| Compound | Space group | System | Functional | Remark | Result |
|---|---|---|---|---|---|
| zinc-blende GaAs | F-43m, cubic | nearest-neighbor V(As)–V(Ga) pair, charge -2, atom: As with 3 Ga at 2.41 to 2.42 Å, 2.2 Å from the defect | PBEsol ΔSCF on r²SCAN geometries | such values missed their lab check; one k-point can split like atoms by about 0.3 eV | As 3d XPS chemical shift relative to the defect-free host -1.09 eV |
| Al2O3 on In0.5Ga0.5As(001) (cation-term.) | - | As atom (bonded to 2 Ga at 2.42 to 2.49 Å and 2 In at 2.64 to 2.66 Å; 4.0 Å from the defect's centre; 7.8 Å into the In0.5Ga0.5As from the interface) at an As vacancy (charge +1; 7.9 Å into the In0.5Ga0.5As from the interface) in a stack | r²SCAN ΔSCF on HSE06 geometries | atoms' shifts narrowly missed their lab check; one small model of the interface; the alloy is an ordered stand-in | ΔE_B(As 3d) with respect to the mean E_B inside the In0.5Ga0.5As without the defect 0.40 eV |
| CuAu-I ordered In0.5Ga0.5As | P-4m2, tetragonal | nearest-neighbor V(Ga)–H(i) pair, In and Ga in alternate (001) planes (the real alloy is mostly random), charge -2, atom: As with 1 H at 1.51 Å, 1 Ga at 2.46 Å and 2 In at 2.62 Å, 1.5 Å from the defect | PBEsol ΔSCF on r²SCAN geometries | such values missed their lab check; one k-point can split like atoms by about 0.3 eV; less sure, as charge may have moved towards the hole | As 3d XPS chemical shift relative to the defect-free host -0.08 eV |